First-principles data

* bare Ru(0001) slab, C atom (bonded to 3 H, and to 3 Ru of the surface) of intact adsorbed CH3, coverage 0.99 per nm²: r2SCAN ΔSCF on r2SCAN+rVV10 geometries (remark: not checked against measurements) work-function-corrected C 1s binding energy shift vs. C with 4 bonded H neighbours in CH4 vapour (Φ of the adsorbate-free surface added) -1.70 eV, C 1s BE shift due to initial-state effects, relative to C with bonds to 4 H in CH4 vapor, with the adsorbate-free surface's WF added 2.46 eV, relaxation contribution to the C 1s chemical shift relative to C bonded to 4 H in the free CH4 molecule, after addition of the adsorbate-free substrate's work function -4.16 eV
* hydroxylated α-cristobalite SiO2(101) (single silanols, 4.9 OH/nm²), C atom (in C7H11HfO2; bonded to 3 C and Hf) of the adsorbed product of the step O-Hf(MeCp)2(OMe)* + H2O → O-Hf(MeCp)(OH)(OMe)* + MeCpH (earlier: Hf(MeCp)2Me(OMe) binds at O-H and loses Me as CH4), coverage 0.61 per nm²: r2SCAN ΔSCF on r2SCAN+rVV10 geometries (remark: not checked against measurements; the product may have lower forms) core-level C 1s binding-energy shift (relative to C bonded to 3 C and Hf in gaseous Hf(MeCp)2Me(OMe)) 0.68 eV, initial-state part of the C 1s shift (relative to C bonded to 3 C and Hf in gaseous Hf(MeCp)2Me(OMe)) 1.04 eV, final-state (screening) part of the C 1s shift (relative to C bonded to 3 C and Hf in gaseous Hf(MeCp)2Me(OMe)) -0.36 eV
* half-monolayer (2×1) phase of O in triply coordinated sites on Mo(110), C atom (bonded to 3 C and Ru; one of 2 alike) of intact adsorbed tricarbonyl(2,3-dimethylbutadiene)ruthenium, coverage 0.89 per nm²: r2SCAN ΔSCF on r2SCAN+rVV10 geometries (remark: not checked against measurements; at best metastable, as a reacted form is lower) core-level C 1s binding-energy shift (relative to C bonded to 3 C and Ru in gaseous Ru(dmbd)(CO)3, after adding the adsorbate-free surface's work function) -1.25 eV, initial-state part of the C 1s shift (relative to C bonded to 3 C and Ru in gaseous Ru(dmbd)(CO)3, after adding the adsorbate-free surface's work function) 0.88 eV, final-state (screening) part of the C 1s shift (relative to C bonded to 3 C and Ru in gaseous Ru(dmbd)(CO)3, after adding the adsorbate-free surface's work function) -2.13 eV